Calculated properties

According to harmonic transition-state theory on RPBE//rev-vdW-DF2, the reaction HCl* + O* → OH* + Cl* on Ru/Si-terminated CsCl-type RuSi(110) has a log10 of the forward rate constant in s⁻¹ (200 °C, per site at unit coverages) of 11.3, a log10 of the forward rate constant in s⁻¹ (300 °C, per site at unit coverages) of 11.4, a log10 of the forward rate constant in s⁻¹ (400 °C, per site at unit coverages) of 11.4 and a log10 of the backward rate constant in s⁻¹ (300 °C, per site at unit coverages) of 4.2.

According to ωB97X-D3(BJ), gaseous ZnCl2(SMe2)⁻ (doublet, anion of: dichloro(dimethyl sulfide)zinc) has a shortest Zn-Cl distance (center to ligand) of 2.317 Å, a longest Zn-Cl distance (center to ligand) of 2.338 Å, a Zn-S distance of 2.670 Å, a Cl-Zn-Cl angle of 113 degrees, a smallest Cl-Zn-S angle of 90 degrees and a largest Cl-Zn-S angle of 93 degrees.